DFT results

Within PBEsol, cubic Ne (Fm3̄m) is found to have an electron effective mass of 0.77 m0. When Ne (solid, Fm-3m) is measured, the electron mass is 0.5 m_e (from Wannier series of Xe impurity, impurity exciton spectra).

Within r2SCAN+rVV10, monoclinic Y₄Hf₃Si₃O₁₈ (Cm) (constrained to the Y₄Hf₃Ti₃O₁₈ lattice) is found to have an electron effective mass of 1.16 m0.

Within PBEsol, Li2ZnSiO4 (C2/m) is found to have an electron effective mass of 0.46 m0.

Within r2SCAN+D3(BJ), triclinic C₁₀H₁₂O₈ (P1̄) (pressure: 1.5 GPa) (remark: doubtful) is found to have an electron effective mass of 4.97 m0.

monoclinic Sr₂BiAsO₂Te₃ (Cm) (constrained to the Sr₂BiSbO₂Te₃ lattice) was studied in r2SCAN+rVV10, where its electron effective mass equals 0.29 m0.

Rb2KNaCu2Sb2 (Pm) was studied in r2SCAN, where its electron effective mass equals 0.49 m0.

Within PBEsol, monoclinic Ca₂ZrSnO₆ (Pm) is found to have an electron effective mass of 0.36 m0.

Within MS2, SrCaHf2O6 (P4/mmm) is found to have an electron effective mass of 0.48 m0.